With DD-PBE0 on HSE06 geometries, we obtain for Ga on Si's site next to Ga on Si's site in diamond cubic Si (Fd-3m) (charge -1, spin 1/2, about D3d symmetry, nucleus: Si with 4 Si at 2.35 to 2.36 Å, 7.61 Å from the atom with the most spin, mean of 6 alike) (remark: the isotropic part lacks core polarization) an A_iso(²⁹Si) of -2.42 MHz and an A_dip(²⁹Si) (A∥ = A_iso + 2A_dip) of -1.01 MHz.

With DD-PBE0 on HSE06 geometries, we obtain for interstitial Si in 3C-SiC (F-43m) (3C polytype, charge +1, spin 1/2, about Cs symmetry, nucleus: Si with 4 C at 1.80 to 1.93 Å and 1 Si at 2.32 Å, 2.32 Å from the atom with the most spin) (remark: this charge is never the stable one; the state is in doubt; the isotropic part lacks core polarization) an A_iso(²⁹Si) of -40.8 MHz and an A_dip(²⁹Si) (A∥ = A_iso + 2A_dip) of -0.26 MHz.